{"formula": "a single Zn adatom at an A step (with a square microfacet) of Au(111)", "xc": "transition-state theory on r2SCAN+rVV10", "remark": "this method missed its lab check on barriers; only a scale, as the barrier is under 3 kT", "on-terrace surface-diffusion hopping rate per path at 250 °C [s⁻¹]": 1.4e+11, "on-terrace surface-diffusion hopping rate per path at 400 °C [s⁻¹]": 2.5e+11}
{"formula": "single Bi adatom at a close-packed step of Pt(100)", "xc": "transition-state theory on r2SCAN+rVV10", "remark": "this method missed its lab check on barriers; the program warned about an electronic state", "on-terrace surface-diffusion hopping rate per path at 25 °C [s⁻¹]": 2.5e-06, "on-terrace surface-diffusion hopping rate per path at 100 °C [s⁻¹]": 0.0098, "on-terrace surface-diffusion hopping rate per path at 250 °C [s⁻¹]": 120, "on-terrace surface-diffusion hopping rate per path at 400 °C [s⁻¹]": 22000}
{"formula": "single Co adatom at a square-microfacet (A-type) step on the Mg(0001) surface", "xc": "transition-state theory on PBEsol with r2SCAN+rVV10's prefactor", "remark": "the same calculation in r2SCAN+rVV10 missed its lab check on barriers; the adatom is metastable, as it's lower once it enters or rearranges the surface; only a scale, as the barrier is under 3 kT", "on-terrace surface-diffusion hopping rate per path at 25 °C [s⁻¹]": 1.2e+11, "on-terrace surface-diffusion hopping rate per path at 100 °C [s⁻¹]": 2e+11, "on-terrace surface-diffusion hopping rate per path at 250 °C [s⁻¹]": 3.7e+11, "on-terrace surface-diffusion hopping rate per path at 400 °C [s⁻¹]": 5.2e+11}
{"formula": "a single Al adatom at a B step (with a triangular microfacet) of Zn(0001)", "xc": "transition-state theory on PBEsol with r2SCAN+rVV10's prefactor", "remark": "the same calculation in r2SCAN+rVV10 missed its lab check on barriers; the adatom is metastable, as it's lower once it enters or rearranges the surface; probably depends on the cell's size; the prefactor is assumed, and may be tenfold off; only a scale, as the barrier is under 3 kT", "on-terrace surface-diffusion hopping rate per path at 25 °C [s⁻¹]": 3.4e+12, "on-terrace surface-diffusion hopping rate per path at 100 °C [s⁻¹]": 3.5e+12, "on-terrace surface-diffusion hopping rate per path at 250 °C [s⁻¹]": 3.6e+12, "on-terrace surface-diffusion hopping rate per path at 400 °C [s⁻¹]": 3.7e+12}
{"formula": "single Bi adatom at a close-packed step of Nb(110)", "xc": "transition-state theory on RPBE with PBEsol's prefactor", "remark": "the same calculation in r2SCAN+rVV10 missed its lab check on barriers; the slab's magnetism may be an artefact", "on-terrace surface-diffusion hopping rate per path at 25 °C [s⁻¹]": 1.3e+08, "on-terrace surface-diffusion hopping rate per path at 100 °C [s⁻¹]": 8.2e+08, "on-terrace surface-diffusion hopping rate per path at 250 °C [s⁻¹]": 6.6e+09, "on-terrace surface-diffusion hopping rate per path at 400 °C [s⁻¹]": 2.1e+10}
{"formula": "single iridium adatom at the B-type step edge, with its triangular microfacet, on hafnium (0001)", "xc": "transition-state theory on PBEsol", "remark": "the same calculation in r2SCAN+rVV10 missed its lab check on barriers; the adatom is metastable, as it's lower once it enters or rearranges the surface", "on-terrace surface-diffusion hopping rate per path at 25 °C [s⁻¹]": 4.1e+06, "on-terrace surface-diffusion hopping rate per path at 100 °C [s⁻¹]": 6e+07, "on-terrace surface-diffusion hopping rate per path at 250 °C [s⁻¹]": 1.3e+09, "on-terrace surface-diffusion hopping rate per path at 400 °C [s⁻¹]": 6.9e+09}
{"formula": "single Sn adatom at a close-packed step of Rh(100)", "xc": "transition-state theory on PBEsol", "remark": "the same calculation in r2SCAN+rVV10 missed its lab check on barriers", "on-terrace surface-diffusion hopping rate per path at 25 °C [s⁻¹]": 0.35, "on-terrace surface-diffusion hopping rate per path at 100 °C [s⁻¹]": 140, "on-terrace surface-diffusion hopping rate per path at 250 °C [s⁻¹]": 120000, "on-terrace surface-diffusion hopping rate per path at 400 °C [s⁻¹]": 5.4e+06}
{"formula": "single Ag adatom at a square-microfacet (A-type) step on the Ir(111) surface", "xc": "transition-state theory on PBEsol with r2SCAN+rVV10's prefactor", "remark": "the same calculation in r2SCAN+rVV10 missed its lab check on barriers; only a scale, as the barrier is under 3 kT", "on-terrace surface-diffusion hopping rate per path at 250 °C [s⁻¹]": 9.6e+10, "on-terrace surface-diffusion hopping rate per path at 400 °C [s⁻¹]": 1.7e+11}
{"formula": "single Mg adatom at a square-microfacet (A-type) step on the Os(0001) surface", "xc": "transition-state theory on RPBE with r2SCAN+rVV10's prefactor", "remark": "the same calculation in r2SCAN+rVV10 missed its lab check on barriers; only a scale, as the barrier is under 3 kT", "on-terrace surface-diffusion hopping rate per path at 25 °C [s⁻¹]": 1.8e+11, "on-terrace surface-diffusion hopping rate per path at 100 °C [s⁻¹]": 3e+11, "on-terrace surface-diffusion hopping rate per path at 250 °C [s⁻¹]": 5.6e+11, "on-terrace surface-diffusion hopping rate per path at 400 °C [s⁻¹]": 7.9e+11}
{"formula": "single Au adatom at a square-microfacet (A-type) step on the Ru(0001) surface", "xc": "transition-state theory on PBEsol", "remark": "the same calculation in r2SCAN+rVV10 missed its lab check on barriers; only a scale, as the barrier is under 3 kT", "on-terrace surface-diffusion hopping rate per path at 250 °C [s⁻¹]": 7.9e+10, "on-terrace surface-diffusion hopping rate per path at 400 °C [s⁻¹]": 1.4e+11}
{"formula": "a single Sb adatom at a B step (with a triangular microfacet) of Cu(111)", "xc": "transition-state theory on PBEsol with r2SCAN+rVV10's prefactor", "remark": "the same calculation in r2SCAN+rVV10 missed its lab check on barriers; only a scale, as the barrier is under 3 kT", "on-terrace surface-diffusion hopping rate per path at 25 °C [s⁻¹]": 4e+11, "on-terrace surface-diffusion hopping rate per path at 100 °C [s⁻¹]": 5.3e+11, "on-terrace surface-diffusion hopping rate per path at 250 °C [s⁻¹]": 7.3e+11, "on-terrace surface-diffusion hopping rate per path at 400 °C [s⁻¹]": 8.7e+11}
{"formula": "single niobium adatom at the B-type step edge, with its triangular microfacet, on palladium (111)", "xc": "transition-state theory on RPBE with PBEsol's prefactor", "remark": "the same calculation in r2SCAN+rVV10 missed its lab check on barriers; the adatom is metastable, as it's lower once it enters or rearranges the surface; the slab's magnetism may be an artefact; only a scale, as the barrier is under 3 kT", "on-terrace surface-diffusion hopping rate per path at 25 °C [s⁻¹]": 1.9e+12, "on-terrace surface-diffusion hopping rate per path at 100 °C [s⁻¹]": 2.2e+12, "on-terrace surface-diffusion hopping rate per path at 250 °C [s⁻¹]": 2.6e+12, "on-terrace surface-diffusion hopping rate per path at 400 °C [s⁻¹]": 2.8e+12}
{"formula": "single Zr adatom at a square-microfacet (A-type) step on the Al(111) surface", "xc": "transition-state theory on RPBE with r2SCAN+rVV10's prefactor", "remark": "the same calculation in r2SCAN+rVV10 missed its lab check on barriers; the adatom is metastable, as it's lower once it enters or rearranges the surface; only a scale, as the barrier is under 3 kT", "on-terrace surface-diffusion hopping rate per path at 100 °C [s⁻¹]": 1.2e+11, "on-terrace surface-diffusion hopping rate per path at 250 °C [s⁻¹]": 2.7e+11, "on-terrace surface-diffusion hopping rate per path at 400 °C [s⁻¹]": 4.2e+11}
{"formula": "a single Pd adatom at an A step (with a square microfacet) of Ti(0001)", "xc": "transition-state theory on r2SCAN+rVV10 with PBEsol's prefactor", "remark": "this method missed its lab check on barriers", "on-terrace surface-diffusion hopping rate per path at 25 °C [s⁻¹]": 5.3e+09, "on-terrace surface-diffusion hopping rate per path at 100 °C [s⁻¹]": 1.8e+10, "on-terrace surface-diffusion hopping rate per path at 250 °C [s⁻¹]": 7.1e+10}
{"formula": "single Sb adatom at a close-packed step of W(110)", "xc": "transition-state theory on RPBE with r2SCAN+rVV10's prefactor", "remark": "the same calculation in r2SCAN+rVV10 missed its lab check on barriers", "on-terrace surface-diffusion hopping rate per path at 25 °C [s⁻¹]": 62, "on-terrace surface-diffusion hopping rate per path at 100 °C [s⁻¹]": 8000, "on-terrace surface-diffusion hopping rate per path at 250 °C [s⁻¹]": 2.1e+06, "on-terrace surface-diffusion hopping rate per path at 400 °C [s⁻¹]": 4.4e+07}
{"formula": "single iridium adatom at the B-type step edge, with its triangular microfacet, on rhenium (0001)", "xc": "transition-state theory on PBEsol with r2SCAN+rVV10's prefactor", "remark": "the same calculation in r2SCAN+rVV10 missed its lab check on barriers", "on-terrace surface-diffusion hopping rate per path at 25 °C [s⁻¹]": 34, "on-terrace surface-diffusion hopping rate per path at 100 °C [s⁻¹]": 5300, "on-terrace surface-diffusion hopping rate per path at 250 °C [s⁻¹]": 1.7e+06, "on-terrace surface-diffusion hopping rate per path at 400 °C [s⁻¹]": 4e+07}
{"formula": "single Zn adatom at a close-packed step of V(110)", "xc": "transition-state theory on RPBE with PBEsol's prefactor", "remark": "the same calculation in r2SCAN+rVV10 missed its lab check on barriers; the program warned about an electronic state; only a scale, as the barrier is under 3 kT", "on-terrace surface-diffusion hopping rate per path at 25 °C [s⁻¹]": 8.2e+10, "on-terrace surface-diffusion hopping rate per path at 100 °C [s⁻¹]": 1.4e+11, "on-terrace surface-diffusion hopping rate per path at 250 °C [s⁻¹]": 2.7e+11, "on-terrace surface-diffusion hopping rate per path at 400 °C [s⁻¹]": 3.9e+11}